DFT results

crystal	symmetry	system	theory	work function [eV]
(112̄0) Mg₄InSb surface	R3̄m	7.1 Å slab	GGA-PBEsol	3.9
MgAlB4	Immm	(100) surface, 7.6 Å film	DFT-LDA	5.0